DFT results

r2SCAN predicts that La$_2$NiRh$_4$Sn$_3$ [P$\bar{4}$m2] has an average volume of lanthanum atoms by Bader partitioning of 22.1 Å³, an average volume of nickel atoms by Bader partitioning of 15.2 Å³, an average volume of rhodium atoms by Bader partitioning of 21.8 Å³ and an average volume of tin atoms by Bader partitioning of 20.3 Å³.
r2SCAN+rVV10 gives Rb$_4$AgI$_2$Br [P2/m] an average volume of rubidium atoms by Bader partitioning of 31.1 Å³, an average volume of silver atoms by Bader partitioning of 57.1 Å³, an average volume of iodine atoms by Bader partitioning of 63.8 Å³ and an average volume of bromine atoms by Bader partitioning of 51.7 Å³.
r2SCAN+rVV10 predicts that FrYbCl$_3$ [Pm$\bar{3}$m] has an average volume of francium atoms by Bader partitioning of 42.4 Å³, an average volume of ytterbium atoms by Bader partitioning of 15.7 Å³ and an average volume of chlorine atoms by Bader partitioning of 32.6 Å³.
r2SCAN+U+rVV10 gives Li2SnVBr6 [R3] an average volume of lithium atoms by Bader partitioning of 3.9 Å³, an average volume of tin atoms by Bader partitioning of 23.3 Å³, an average volume of vanadium atoms by Bader partitioning of 12.6 Å³ and an average volume of bromine atoms by Bader partitioning of 35.8 Å³.
r2SCAN predicts that Ti$_4$W$_2$C$_3$As$_3$ [C2/c] has an average volume of titanium atoms by Bader partitioning of 8.8 Å³, an average volume of tungsten atoms by Bader partitioning of 13.4 Å³, an average volume of carbon atoms by Bader partitioning of 12.1 Å³ and an average volume of arsenic atoms by Bader partitioning of 20.0 Å³.
r2SCAN predicts that YRh$_3$P [I4mm] has an average volume of yttrium atoms by Bader partitioning of 14.2 Å³, an average volume of rhodium atoms by Bader partitioning of 17.9 Å³ and an average volume of phosphorus atoms by Bader partitioning of 13.7 Å³.
r2SCAN+U predicts that SrAg2NpBr8 [P-1] has an average volume of silver atoms by Bader partitioning of 24.3 Å³, an average volume of strontium atoms by Bader partitioning of 20.4 Å³, an average volume of neptunium atoms by Bader partitioning of 19.7 Å³ and an average volume of bromine atoms by Bader partitioning of 39.6 Å³.
r2SCAN gives BaGdAuS3 [Cmcm] an average volume of barium atoms by Bader partitioning of 26.1 Å³, an average volume of gadolinium atoms by Bader partitioning of 16.4 Å³, an average volume of gold atoms by Bader partitioning of 22.2 Å³ and an average volume of sulfur atoms by Bader partitioning of 27.6 Å³.
r2SCAN predicts that Zn$_2$GeAs$_4$ [Pnma] has an average volume of zinc atoms by Bader partitioning of 15.7 Å³, an average volume of germanium atoms by Bader partitioning of 18.9 Å³ and an average volume of arsenic atoms by Bader partitioning of 25.4 Å³.
r2SCAN predicts that La3Fe2Sn4 [C2/m] has an average volume of lanthanum atoms by Bader partitioning of 24.7 Å³, an average volume of iron atoms by Bader partitioning of 17.3 Å³ and an average volume of tin atoms by Bader partitioning of 32.5 Å³.
r2SCAN+rVV10 gives Ag$_2$Te$_3$ [R$\bar{3}$m] an average volume of silver atoms by Bader partitioning of 19.5 Å³ and an average volume of tellurium atoms by Bader partitioning of 29.4 Å³.
r2SCAN predicts that ThNiSi [I4$_1$md] has an average volume of thorium atoms by Bader partitioning of 22.2 Å³, an average volume of nickel atoms by Bader partitioning of 16.7 Å³ and an average volume of silicon atoms by Bader partitioning of 19.3 Å³.
r2SCAN gives CaLa$_5$Al$_3$ [P6$_3$/mcm] an average volume of calcium atoms by Bader partitioning of 17.0 Å³, an average volume of lanthanum atoms by Bader partitioning of 28.3 Å³ and an average volume of aluminum atoms by Bader partitioning of 38.4 Å³.
r2SCAN+rVV10 gives La6TcCl10 [P1] an average volume of lanthanum atoms by Bader partitioning of 23.5 Å³, an average volume of technetium atoms by Bader partitioning of 34.0 Å³ and an average volume of chlorine atoms by Bader partitioning of 31.7 Å³.
r2SCAN+rVV10 gives C13H12S2 [P21212] an average volume of carbon atoms by Bader partitioning of 10.8 Å³, an average volume of hydrogen atoms by Bader partitioning of 6.3 Å³ and an average volume of sulfur atoms by Bader partitioning of 24.9 Å³.
r2SCAN gives Y$_3$RuIn$_3$Si$_2$ [P$\bar{6}$2m] an average volume of yttrium atoms by Bader partitioning of 16.4 Å³, an average volume of ruthenium atoms by Bader partitioning of 23.7 Å³, an average volume of indium atoms by Bader partitioning of 22.2 Å³ and an average volume of silicon atoms by Bader partitioning of 28.0 Å³.
r2SCAN predicts that CaLa$_3$Pd$_{12}$ [P4/mmm] has an average volume of calcium atoms by Bader partitioning of 11.6 Å³, an average volume of lanthanum atoms by Bader partitioning of 18.0 Å³ and an average volume of palladium atoms by Bader partitioning of 18.8 Å³.
r2SCAN predicts that TiNiPdAu [I-4m2] has an average volume of titanium atoms by Bader partitioning of 9.5 Å³, an average volume of nickel atoms by Bader partitioning of 12.6 Å³, an average volume of palladium atoms by Bader partitioning of 16.5 Å³ and an average volume of gold atoms by Bader partitioning of 18.8 Å³.
r2SCAN+rVV10 predicts that C$_8$H$_4$Cu$_3$N$_7$ [C2/c] has an average volume of copper atoms by Bader partitioning of 12.7 Å³, an average volume of carbon atoms by Bader partitioning of 9.8 Å³, an average volume of nitrogen atoms by Bader partitioning of 13.6 Å³ and an average volume of hydrogen atoms by Bader partitioning of 5.3 Å³.
r2SCAN+rVV10 predicts that Ba$_2$Bi$_3$ [P4/mbm] has an average volume of barium atoms by Bader partitioning of 30.4 Å³ and an average volume of bismuth atoms by Bader partitioning of 43.7 Å³.
r2SCAN gives Ti$_5$MoC$_6$ [C2/m] an average volume of titanium atoms by Bader partitioning of 7.8 Å³, an average volume of molybdenum atoms by Bader partitioning of 11.0 Å³ and an average volume of carbon atoms by Bader partitioning of 11.9 Å³.
r2SCAN gives NaMgIrH6 [P-43m] an average volume of sodium atoms by Bader partitioning of 8.5 Å³, an average volume of magnesium atoms by Bader partitioning of 5.9 Å³, an average volume of iridium atoms by Bader partitioning of 20.4 Å³ and an average volume of hydrogen atoms by Bader partitioning of 7.8 Å³.
r2SCAN+rVV10 predicts that NbTe$_2$ [Fmm2] has an average volume of niobium atoms by Bader partitioning of 16.0 Å³ and an average volume of tellurium atoms by Bader partitioning of 34.1 Å³.
r2SCAN predicts that RhGa$_5$ [Cmcm] has an average volume of rhodium atoms by Bader partitioning of 18.9 Å³ and an average volume of gallium atoms by Bader partitioning of 16.8 Å³.